Simulation summary

DFT-r2SCAN predicts that orthorhombic CsBeF3 (cesium beryllium fluoride) (Pnma) has a ΔE(VB1–VB2) of 0.00 eV.
r²SCAN+rVV10 predicts that tetragonal Na3Ag2Br5 (sodium silver bromide) (I4/mmm) has a ΔE(VB1–VB2) of 0.00 eV.